Simulation summary

Calculations on S on O's site next to interstitial Cu in monoclinic HfO2 in P21/c (charge 0, spin 1/2, on the O site with 3 Hf at a mean 2.08 Å, about C1 symmetry, nucleus: Cu with 2 O at 1.98 to 2.31 Å, 1 S at 2.20 Å and 4 Hf at 2.65 to 2.84 Å, part of the defect and with the most spin) with HSE06 (remark: not checked against measurements; this charge is never the stable one) yield a C_Q(⁶³Cu) of -43.0 MHz and an electric field gradient asymmetry parameter of 0.38. Calculations on substitutional S paired with substitutional S in silicon-I (spin magnetic moments of 1 and 0 μB in charge states +1 and 0, respectively) with DD-r2SCAN (remark: depends on the cell's size) yield a trap level E_t − E_v (+/0) of 0.98 eV and a trap depth E_c − E_t (+/0) of 0.17 eV. With HISS, we obtain for HfO2/GaN(0001) interface with a nearby nitrogen vacancy (0.9 Å into the GaN from interface 2 (N-face (000-1) GaN against HfO2), site bonded to 3 Ga + 1 Hf) (remark: one site in one model; a metastable level in HSE06; the defect moves or rebonds away from this site; includes a wider rearrangement of the stack; the same calculation in HSE06 missed its lab check) a thermodynamic charge-state transition energy (+3/+2) from the valence band top of GaN of 3.48 eV and a thermodynamic charge-state transition energy (+2/+1) from the valence band top of GaN of 3.44 eV. Calculations on the aqueous cleavage of the Si-N bond of SiCl(OH)2-NHSiH3 (a cluster model of nitride with leftover Cl) by HF2⁻ with NH4⁺ (3 further explicit waters, etchant at 1 mol/L, its parts already together, associative path) with ωB97M-V/SMD//B3LYP-D4 (remark: this method missed its lab check; the change with temperature is unreliable; ωB97M-V's Si-N barriers are far below those from measured etch rates) yield a Δ‡G at 80 °C (greatest increase from the reactants or any preceding local minimum) of 49.7 kJ mol⁻¹ and a log10 k (Eyring, per bond, k in s⁻¹, 80 °C, 1 M preassociated etchant) of 5.5. With BEEF-vdW on rev-vdW-DF2 geometries, we obtain for an ordered monolayer of the amine C12H27N (R-NH2 → RNH2*, R = dodecyl) on clean NiAl(110) (remark: not checked against measurements; a small difference, which magnifies errors) a ΔE per added molecule (3.46 → 4.33 molecules/nm², ΔE < 0 favorable) of -1.7 eV. With HISS, we obtain for a Si dangling bond (back-bonded to two Ge and one O) near the HfO2/SiO2/Si0.75Ge0.25(001) interface with Si0.75Ge0.25 strained to Si (0.4 Å into the Si0.75Ge0.25 from interface 4, the lower (001) face of Si0.75Ge0.25 against SiO2, total charge 0, reaction: Si• + HF → Si-F + H) (remark: one path at one site in one model; an end point may not be fully relaxed; not checked against measurements) a reaction energy from isolated reactants to isolated products of -0.41 eV. Calculations on a regular Ge-Ge bond with added NH near the interface of nitrided GeO2 on Ge(001) (1.1 Å into the Ge from interface 2) with TASK (remark: one site in one model; shallow levels aren't counted; a lower structure may be missing; the defect moves or rebonds away from this site) yield a defect charge stable across the Ge bandgap of 0.00 e. Calculations on an additional zinc atom in the amorphous Na2Si2O5 matrix (defect charge +2, E_F at mid-gap, mean over cells (lowest-energy site in each)) with PBEsol on r2SCAN geometries (remark: not checked against measurements; a learned potential made the glass) yield a dissolution energy relative to bulk Zn of 0.29 eV and a dissolution energy with respect to a free Zn atom of -1.29 eV. With G0W0@ωB97X-D3(BJ)//ωB97X-D3(BJ), we obtain for gaseous SnH2(NH3) (name: amminedihydridotin) a binding energy of the occupied level numbered 1 from the HOMO, degenerate sets counted once of 7.7 eV. Calculations on the gas-phase ion-pair formation e⁻ + NiF(iPr-amd) → NiF⁻ + iPr-amd⁺ (rearranged) + e⁻ (iPr-amd: N,N'-diisopropylacetamidinato) with B2GP-PLYP-D3(BJ)//ωB97X-D3(BJ) (remark: not checked against measurements; a ground state's spin is unsure) yield a minimum energy thermochemically required for the reaction at 0 K of 8.10 eV. Calculations on thermal ALD of Co on the (0001) surface of Co with alternating Co(Me-amd)2 and H2O2 pulses, precursor first (doses: 10 Pa for 2 s then 100 Pa for 10 s, with 5 s purges, Me-amd: N,N'-dimethylacetamidinate) with a mean-field microkinetic model on r2SCAN+rVV10//rev-vdW-DF2 (worse than guessing on published processes) (remark: this model missed its lab check; the model has no sink for the precursor's carbon, so any that stays limits growth; the precursor may be bound too weakly, as this method favours another spin; saturation is unsure, as dense layers rebuild the surface; no growth of Co, with solid C favoured; that may be false, as this functional puts deposition too far uphill) yield a net Co deposition per ALD cycle at 100 °C of 0.00 atoms/nm² and a net Co deposition per ALD cycle at 200 °C of 0.00 atoms/nm². Calculations on an O atom (bonded to 4 In; 3.45 Å from the defect) at an O vacancy (charge +2; the missing O was bonded to 1 In and 2 Zn; nearest metals In at 2.2 Å, Zn at 2.3 Å, Zn at 2.5 Å, In at 3.2 Å and In at 3.7 Å) in amorphous In-Zn oxide (In:Zn = 5:1) with r²SCAN (remark: not checked against measurements; a learned potential made the glass; without the cell's charged background, about 0.2 eV higher per unit of positive charge; with the core hole its sign may differ) yield a ΔE_B(O 1s, initial state) with respect to the pristine-film O average of 0.52 eV and a ΔE_B(O 1s, initial state) with respect to the same site in the defect-free cell of 0.41 eV. Calculations on an ordered monolayer of the sulfonic acid C10H5F17O3S (R-SO3H → RSO3* + ½ H2, R = 1H,1H,2H,2H-perfluorodecyl) on clean TiN(100) (packing density 3.74 molecules/nm², 2 per supercell) with r2SCAN+rVV10 on rev-vdW-DF2 geometries (remark: this kind of calculation missed its lab check; such changes were mostly too negative) yield a work function change upon coating of 2.41 eV. Calculations on a substitutional Hf impurity at the Al site paired with a vacancy on the O sublattice in θ-aluminum oxide in #12 (charge 0, spin 1/2, on the Al site with 6 O at a mean 1.93 Å and the O site with 3 Al at a mean 1.79 Å, about Cs symmetry, nucleus: Al with 6 O at 1.86 to 2.02 Å, 3.21 Å from the atom with the most spin, mean of 2 alike) with HSE06 (remark: the isotropic part lacks core polarization) yield an isotropic hyperfine parameter a for ²⁷Al of 10.9 MHz and a ²⁷Al anisotropic hyperfine constant b (A∥ = a + 2b) of 0.67 MHz. With LDA, we obtain for a vertically stacked bilayer of HfSSe over HfS2 (HfSSe ordered S-Hf-Se from below) at the midway point between AbC AbC and AbC BcA stacking (bottom-up stacking notation, uppercase anions, strained into a commensurate 1×1 cell) (remark: not checked against measurements) an energy difference ΔE from the AbC AbC configuration of 30.43 meV per unit cell, a vdW gap d_vdW (atomic plane to atomic plane) of 2.979 Å and an electrostatic potential difference (vacuum above minus vacuum below) of -28.5 mV. Calculations on wurtzite GaN with Li on 2.08% of the cation sites and Si on 4.17% of the cation sites (stress-free, one quasi-random Ga45Si2LiN48 cell, uniform polarization reversal through the layered hexagonal structure) with r²SCAN (remark: not checked against measurements) yield a ferroelectric switching barrier of 477.1 meV per formula unit, an end-point energy difference of the switching path (final minus initial) at fixed dopant arrangement of -0.2 meV per formula unit and a P_sp (half the switching charge along c) of 134.2 μC/cm2. With r²SCAN, we obtain for a Zn atom (bonded to 4 O at 1.95 to 1.96 Å) in amorphous In-Ga-Zn oxide (In:Ga:Zn = 1:1:4) (defect-free, quenched sample 5) (remark: such values missed their lab check; a learned potential made the glass) a ⁶⁷Zn NMR quadrupolar coupling parameter C_Q of -12.4 MHz and a quadrupolar asymmetry parameter η_Q of 0.06. Calculations on Ge-doped InAlP2 (P4̅m2), 1.56% Ge_P, 3.4×10²⁰ cm⁻³ (ordered alloy phase, periodic dopants in the neutral charge state, undoped r2SCAN lattice vectors, spin-orbit effects omitted) with r²SCAN (remark: not checked against measurements; other states lie between the host-like edges) yield a calculated shift in bandgap energy from the undoped to the doped crystal (host-like band edges) of -0.042 eV. Calculations on Cr migration by the vacancy mechanism in Mo3Si in Pm-3n (on Mo's site, paired with a vacancy of Mo) with r²SCAN yield a QTAIM charge of Cr in the ground-state configuration of 0.47 e, a Cr magnetic moment in the lowest-energy configuration of 1.06 μB, a defect relaxation volume in the ground state of -9.5 Å3, a d_min(Cr-Mo) in the lowest-energy configuration of 2.38 Å and a d_min(Cr-Si) in the lowest-energy configuration of 2.66 Å. Calculations on vacancy-mediated Hf diffusion in Nb4N3 in #139 (substitutional on the Nb site, paired with V_Nb) with optB86b-vdW on r2SCAN geometries (remark: not checked against measurements; activation energies built on it missed their lab check) yield an E_m in the (001) plane of 3.84 eV, an upper limit on the migration energy for diffusion in all three dimensions of 4.47 eV and an energy of the highest solute–vacancy exchange transition state above the lowest-energy solute–vacancy pair of 3.08 eV. Calculations on a substitutional Pt impurity at the Hf site in HZO in #7 (polar orthorhombic phase, Hf and Zr in alternate (001) planes, charge -1, spin 1/2, about C1 symmetry, nucleus: O with 1 Hf at 2.03 Å and 2 Zr at 2.03 to 2.13 Å, 2.81 Å from the atom with the most spin) with PBEsol on HSE06 geometries yield an isotropic hyperfine interaction with the oxygen-17 nucleus of -14.9 MHz, an anisotropic ¹⁷O hyperfine coupling constant b (A∥ = a + 2b) of -3.02 MHz, a ¹⁷O C_Q of 0.88 MHz and a spin density integrated over the atom's Voronoi cell of 0.026 electrons. Calculations on a substitutional Ag impurity at the Zn site paired with a substitutional S impurity at the O site in B4 zinc(II) oxide (q = 0, near-C_3v geometry) with RPBE at r2SCAN's lattice yield an average distance between the defect S atom and 3 neighboring Zn atoms of 2.244 Å. With r2SCAN ΔSCF, we obtain for a substitutional Al impurity at the La site paired with a substitutional F impurity at the O site in hexagonal lanthana (charge +1, on the O site with 6 La at 2.73 Å, atom: F with 5 La at 2.56 to 2.88 Å and 6 O at 2.95 to 3.21 Å, part of the defect) (remark: such values missed their lab check, which had only other elements) a F 1s binding energy minus that of fluorine substituting for oxygen in charge state +1 of -0.35 eV, an initial-state contribution to the F 1s core-level shift relative to substitutional F on the O site in charge state +1 of -0.39 eV and a final-state contribution to the F 1s core-level shift relative to F on the O site in charge state +1 of 0.04 eV. With HISS, we obtain for an N vacancy plus F close to the interface between Si3N4 and a polar face of Al0.25Ga0.75N (in Al0.25Ga0.75N, 1.4 Å from the metal-polar Al0.25Ga0.75N(0001)/Si3N4 interface (no. 1)) (remark: one site in one model; not checked against measurements) a fluorine binding energy (positive when bound, relative to the free atom) for a charge-conserving reaction at q = +2 of 6.47 eV, a fluorine binding energy (positive when bound, relative to the free atom) for a charge-conserving reaction at q = +1 of 3.82 eV, a fluorine binding energy (positive when bound, relative to the free atom) for a charge-conserving reaction at q = 0 of 4.67 eV, an energy released on binding a free F atom when E_F lies at the top of the Al0.25Ga0.75N valence band of 5.30 eV, an E_bind(F) (isolated-atom reference, exothermic positive, E_F at midgap of Al0.25Ga0.75N) of 5.16 eV and an E_bind(F) (isolated-atom reference, exothermic positive, E_F = E_CBM of Al0.25Ga0.75N) of 4.09 eV.